Computed values

Cu3Pt5 (space group R-3m), neutral Cu-site vacancy, cell size N_atoms = 32 / DFT (r2SCAN) / density of states within about 0.4 eV of the Fermi level: 0.731 states/eV per atom